r²SCAN gives intermetallic Mg5NbRh6 in Cmmm a cell volume per atom of 15 Å3/atom.

r²SCAN+U predicts that hafnium vanadium oxide (HfV2O6) in Pbcn has a crystallographic density Dx of 6.88 g/cm3 and an energy relative to competing phases of 19 meV atom⁻¹.

HSE gives bismuth orthotantalate (BiTaO4) in Pnna a κ_lat (a axis, 300 K, HSE06 BTE) of 4.36 W m⁻¹ K⁻¹, a bb component of the lattice thermal conductivity tensor at 300 K (BTE with HSE06 force constants) of 3.34 W m⁻¹ K⁻¹, a lattice thermal conductivity along the c axis at 300 K (BTE, HSE06) of 3.21 W m⁻¹ K⁻¹, a phonon mean free path at which the normalized cumulative κL reaches 0.5 (BTE with HSE06, T = 300 K) of 9.2 nm, a HSE06-BTE average κ_lat at 300 K with no isotope scattering of 3.65 W m⁻¹ K⁻¹ and a four-phonon scattering fraction for heat-carrying phonons at 300 K (BTE, HSE06) of 9.8 %.

r²SCAN gives yttrium scandium oxide (Y3ScO6) in R-3 a phonon thermal conductivity κph in the direction where it is highest, from the Boltzmann equation with r2SCAN at 600 K of 6.17 W m⁻¹ K⁻¹.

r²SCAN predicts that AlSiCN in Pca21 has an enthalpy of formation of -0.9 eV per atom.

GGA-PBEsol predicts that barium tantalum oxide (Ba2Ta2O7) in Cmcm (carriers: electrons, per-atom: 0.05) has a superconducting transition temperature at a doping of 0.05 electrons per atom of 0.1 K, an anisotropic Tc at a doping of 0.05 electrons per atom of 0.3 K, a λ at an electron doping of 0.05 e/atom of 0.31 and an ω_log at an electron doping of 0.05 e/atom of 24.9 meV.

HSEsol predicts that InAlSb2 in P-4m2 has a static k value of 13.

r²SCAN predicts that intermetallic Sr5Al6 in C2/m has a crystallographic density Dx of 2.79 g/cm3, an energy relative to competing phases of 57 meV atom⁻¹, a cohesion energy of 3.00 eV per atom and a DOS at the Fermi level of 0.50 per eV per atom.

r²SCAN predicts that intermetallic Ba3Cd5 in P63/mmc has a B0 of 28 GPa.

r²SCAN gives calcium mercury zinc sulfide (Ca2HgZnS4) in I-42m an enthalpy of formation of -1.3 eV per atom.

r²SCAN+rVV10 gives an intermetallic NbNi2Al5(101) slab in I4/mmm (NSP calculation) a surface energy of 2.0 J/m2.

r²SCAN gives MgIn2S4 in Fd-3m a clamped-ion permittivity ε∞ computed with the r2SCAN functional of 5.60.

r²SCAN+U gives Sr3Fe3TaSi2O14 in P321 (remark: the magnetic order is undecided) a total magnetic moment per atom of 0.2 μB/atom.

r²SCAN+rVV10 predicts that InGeTe3 in P-31m has a crystallographic density Dx of 5.90 g/cm3, an energy relative to competing phases of -24 meV atom⁻¹ and a cohesion energy of 3.09 eV per atom.

r²SCAN gives an intermetallic Sc3MgRu4(211) slab in Im-3m a surface energy of 1.8 J/m2.

r²SCAN gives KPrSiSe4 in P21 an enthalpy of formation of -1.5 eV per atom.